Calculated properties

rhombohedral LaAlO3 (R-3c), Si on Al's site next to interstitial H, charge 0, C1 symmetry by DFT-r2SCAN (remark: may depend on the cell's size and k-points) -> H-Al bond distance at the defect site 1.838 Å, ⟨d(Si–O)⟩ over 2 O neighbors of the defect Si 1.758 Å, total spin moment m_spin 0 Bohr magnetons